## Al1 Ca2 Si1 (Amm2, orthorhombic), (010) slab, d<sub>slab</sub> = 11.1 Å
r2SCAN results
density of states within about 0.2 eV of the Fermi energy: 0.390 states/eV per atom

## LaPtGe2 (Cmcm)
r2SCAN results
ΔH<sub>f</sub>: -1.0 eV atom⁻¹

## C2 Mo1 Ta1 (P-3m1, trigonal), neutral Mo monovacancy, 36-atom cell, chemical potentials of the pure elements
PBEsol results
defect formation energy: 5.4 eV

## Ge2 Nb1 Ru3 (P4/mmm, tetragonal), (110) slab, d<sub>slab</sub> = 6.3 Å
HSE06 results
calculated VBM–CBM gap: 0.0 eV